First-principles data

AuZn15 (P-6m2) by DFT-r2SCAN → mean atoms-in-molecules (AIM) charge on Au -0.89 e, mean atoms-in-molecules (AIM) charge on Zn 0.06 e
CaIrIn2Al2 (Pmma) by DFT-r2SCAN → Fermi-level DOS projected onto Ca 3d orbitals (per eV per Ca atom) 0.18, Fermi-level DOS projected onto Ir 5d orbitals (per eV per Ir atom) 0.18, Fermi-level DOS projected onto In 5s orbitals (per eV per In atom) 0.018, Fermi-level DOS projected onto In 5p orbitals (per eV per In atom) 0.21, Fermi-level DOS projected onto Al 3p orbitals (per eV per Al atom) 0.13
La2AgBiS5 (Pnma) by DFT-r2SCAN → formation energy from the elements -1.56 eV/atom
HfRuB4 (Cmmm) by DFT-r2SCAN → principal EFG component Vzz at the Hf site 4.48 ×10²¹ V/m², EFG asymmetry parameter η at the Hf site 0.67, absolute value of the nuclear quadrupole coupling constant of hafnium 365 MHz, highest nuclear quadrupole resonance frequency of hafnium 74.5 MHz, principal EFG component Vzz at the Ru site 0.88 ×10²¹ V/m², EFG asymmetry parameter η at the Ru site 0.61
Cu2ZnSiSeS3 (Cm) by DFT-r2SCAN → G 36.5 GPa, modulus of elasticity in tension 95.6 GPa, Poisson's ratio ν 0.31, mass density 4.41 g/cm3, inverse volume compressibility 83.7 GPa, universal elastic anisotropy (AU) 0.74
TlBeMnTe3 (Cmcm) by r2SCAN+rVV10 → DOS at the Fermi level (SOC included) 0.40 per eV per atom
Ti3Fe2Ni (P4/mmm) by DFT-r2SCAN → mean imaginary part of the interband dielectric function from 800 to 2500 nm 27
KLu(SO4)2 (R-3) by r2SCAN shifted to the HSE06 gap → long-wavelength refractive index 1.61, ε∞ 2.58, 589 nm refractive index 1.62, zero-frequency electronic birefringence Δn(0) 0.012, birefringence Δn at 589 nm 0.013, Abbe value 76